Formula & Space group & Functional & Remark & Formation enthalpy [eV/atom] \\
\hline
Ag$_{2}$BiSbS$_{2}$Cl$_{4}$ & Amm2, No. 38 & DFT-r2SCAN & doubtful: it includes the strain energy of another functional's geometry & -0.70 \\
BaAu4Sb2 & R-3m & DFT-r2SCAN & - & -0.40 \\